Computed values

formula  symmetry  system  method  remark  result
ordered Zr0.5Ti0.5O2  -  (110) slab, ~7 Å thick ({100} of the parent tetragonal lattice), outermost O replaced by S  PBEsol  -  calculated bandgap 0.94 eV
In2Si2O7  C2/m  Pt substituting for In, 1 in 6  LDA  doubtful: it includes the strain energy of another functional's geometry  substitution energy 5.12 eV
Ca3Sn  No. 176  (0001) surface, 11.0 Å thick layer  HSE06  doubtful: it includes the strain energy of another functional's geometry  surface energy γ 0.65 J m⁻²
NbCu2  P6/mmm  (10-10) surface, 11.0 Å film  r²SCAN+D3(BJ)-ATM  -  surface energy γ 2.76 J m⁻²
Ca2PbSnO6  -  (010) slab, approximately 12 Å thick, indexed in the ordered unit cell, with S on the outermost O sites  PBEsol  -  average distance from each atom to its closest neighbor 2.121 angstrom; vertical height h between the lowest and highest atoms 12.37 angstrom; nearest-neighbour separation between a substitutional atom and the host film 2.427 angstrom
La3Cu2Zn7  C2/m  -  r²SCAN  -  a 9.469 angstrom; b 5.465 angstrom; unit-cell edge length c 9.299 angstrom; ρ 7.351 g/cm^3; average distance from each atom to its closest neighbor 2.729 angstrom; lattice angle β of the conventional cell 109.9 °
Ca3Ga4Si2  C2/m  -  r²SCAN  -  formation energy from the elements -0.57 eV per atom
GdH2O2Cl  No. 11  neutral V_H (site 2 of 2), 24-atom simulation cell  PBEsol  -  calculated widest band gap in the vicinity of the Fermi level 2.802 eV; calculated HOMO-LUMO energy gap ΔE_HL 0.167 eV
Na2BaSiSe4  I-42m  neutral Na vacancy, 32-atom cell, from the pure elements  r²SCAN+D4  -  formation enthalpy 3.09 eV
Ra2Si  No. 225  (111) surface, 9.3 Å thick layer  PBEsol  -  surface energy γ 0.33 J m⁻²
La3PdPt3Ga4  No. 44  -  HSE06  -  calculated bandgap 0.00 eV
scheelite ZrGeO4  -  Zn_Zr, 1 out of 8  PBEsol  -  substitution energy 10.99 eV
Fe14CoNi  No. 139  -  vdW-DF2  -  total magnetic moment per atom 2.30 μB per atom
Mg2LaZn2  I4/mmm  -  PBEsol  -  density of electronic states g(E) within roughly 0.2 eV on either side of the Fermi level 0.864 states/eV per atom; single-crystal elastic constant C11 42.95 GPa; single-crystal elastic constant C12 70.54 GPa; single-crystal elastic constant C13 45.26 GPa; single-crystal elastic constant C33 76.59 GPa; single-crystal elastic constant C44 33.15 GPa
CaCo2SiP  No. 107  Ru_Co, 1 out of 10  r²SCAN  -  density of electronic states g(E) within roughly 0.4 eV on either side of the Fermi level 0.515 states/eV per atom
Mg2LaSi2  No. 123  Pb_Si, 1 out of 16  BEEF-vdW  -  density of electronic states g(E) within roughly 0.4 eV on either side of the Fermi level 0.369 states/eV per atom
CsAlC2O6  No. 2  -  HSE06  -  a 4.740 angstrom; unit-cell edge length c 20.38 angstrom; ρ 3.516 g/cm^3; average distance from each atom to its closest neighbor 1.521 angstrom; mean Al–neighbor distance (6 nearest neighbors) 1.899 angstrom
Ni3Si4  No. 12  (001) surface, 13.5 Å thick layer  HISS  -  WF 4.56 eV
K2H2MnOF5  No. 11  neutral Mn_i, 44-atom simulation cell  HSE06  not the ground state; doubtful: the result may owe much to the strain of another method's geometry  calculated widest band gap in the vicinity of the Fermi level 2.204 eV; calculated HOMO-LUMO energy gap ΔE_HL 0.272 eV
Sc4TiSb5  -  (001) slab, thickness ≈ 14 Å, indexed as {100} in the underlying cubic cell, Zr substituted for the outermost Sc  LDA  -  calculated bandgap 0.00 eV
Ca2AgCu4As3  No. 21  Te_As (4-fold site), 1 out of 9  optPBE-vdW  -  density of electronic states g(E) within roughly 0.4 eV on either side of the Fermi level 0.299 states/eV per atom
PtAg3  Pm-3m  -  r²SCAN  -  formation energy from the elements -0.02 eV per atom
Pd2AuBi  No. 225  -  r²SCAN  -  a 6.630 angstrom; ρ 14.10 g/cm^3; average distance from each atom to its closest neighbor 2.871 angstrom; shortest interatomic distance d_min 2.871 angstrom
TaMo2Si2C5  No. 156  neutral V_C (site 4 of 5), pure-element reservoirs, 40-atom supercell  PBEsol  -  formation enthalpy 1.39 eV